Calculated properties

We ran PBEsol ΔSCF on r²SCAN+rVV10 geometries on a surface O atom (bonded to Si, and to C of the adsorbate; 2.3 Å below the adsorbate-free surface's top heavy atom) beside reacted C2H2 (inserted into a surface Si-O bond) on amorphous SiO2 bearing 4.1 OH groups per square nanometer (coverage = 0.69/nm2) (remark: its lab check passed, but had no case like this; one small patch, and a learned potential made the glass; the surface is metastable, as it has a lower form; other products may be lower) and found that its O 1s core-electron binding energy (CEBE) from the adsorbate-free substrate's vacuum level on a scale anchored to one measured line is 538.70 eV and its oxygen 1s core-electron binding energy shift (ΔCEBE) from the same level in the substrate is 0.54 eV.
When a surface O atom (bonded to 2 Al, and to C of the adsorbate; 0.5 Å above the adsorbate-free surface's top heavy atom) beside reacted CF2 (split into CF (on Al and O) and F (on Al)) on bare α-Al2O3 (0001) substrate (coverage = 0.73/nm2) is calculated with r²SCAN ΔSCF on r²SCAN+rVV10 geometries (remark: its lab check passed, but had no case like this; other products may be lower), the O 1s core-electron binding energy (CEBE) from the adsorbate-free substrate's vacuum level on a scale anchored to one measured line is 538.53 eV, the oxygen 1s core-electron binding energy shift (ΔCEBE) from the same level in the substrate is 3.19 eV, the initial-state contribution to the O 1s core-level shift relative to the substrate peak is 2.99 eV and the O 1s core-level shift from the substrate line (final-state part only) is 0.20 eV.
We ran r²SCAN ΔSCF on r²SCAN+rVV10 geometries on an O atom (in CH3O3S; bonded to S; accepting an H bond from O) of the adsorbed product of the step OH* + MeSO3H → O3SMe* + H2O on HfO2(-111) (monoclinic, hydroxylated, 2.3 terminal OH nm⁻² + 2.3 bridging OH nm⁻²) (coverage = 0.76/nm2) (remark: its lab check passed, but had no case like this; the product may have lower forms) and found that its O 1s core-electron binding energy (CEBE) from the adsorbate-free substrate's vacuum level on a scale anchored to one measured line is 537.30 eV, its oxygen 1s core-electron binding energy shift (ΔCEBE) from the same level in the substrate is 2.10 eV, its initial-state contribution to the O 1s core-level shift relative to the substrate peak is 0.79 eV and its O 1s core-level shift from the substrate line (final-state part only) is 1.31 eV.